{"formula": "(001) Si/SiO2 interface (model B) with boron diffusing along Si³⁺-Si³⁺-O (entry #2, Si-Si = 2.26 Å, Si-O-Si = 125°)", "xc": "r2SCAN (CP2K, relaxed, arrangements: 3)", "formation energy relative to the atom in crystalline Si [eV]": 4.29}
{"formula": "Si migration along the Si⁰–Si¹⁺–O pathway at the Si(001)/SiO2 interface (model A, entry 16, Si–Si distance 2.34 Å, Si–O–Si angle 139°)", "xc": "PET-MAD (a learned potential)", "formation energy relative to the atom in crystalline Si [eV]": 4.44}